Simulation summary

- ordered Ca3Sn0.5Si0.25Ge0.25O (Pmm2): GAM (remark: doubtful: it includes the strain energy of another functional's geometry) alloy formation enthalpy from the Pmma parent compounds Ca6SnGeO2 and Ca6SnSiO2 0.305 meV atom⁻¹